Formula  Space group  Functional  Result
orthorhombic Rb3I2Cl  Cmcm  r2SCAN  volume per atom 45.6 A^3/atom
tetragonal Cu4TiTe4  I-42m  HSE06  calculated band gap 1.59 eV